## FeCoF4 in Cmmm
revPBE results
net spin moment: 0.23 Bohr magnetons per atom

## β-LiAl
MACE-MPA-0 (machine-learned potential) results
remark: without LO-TO splitting
highest optical phonon frequency at Γ: 353 cm^-1

## LiLaBi2O7 in I-4m2, constrained to the LiLaNb2O7 lattice
LDA results
remark: doubtful
density of electronic states g(E) within roughly 0.4 eV on either side of the Fermi level: 0.085 states/eV per atom

## Zr3Ta3Pb4 in Amm2
vdW-DF-cx results
remark: doubtful: it includes the strain energy of another functional's geometry
ΔEf: 0.31 eV per atom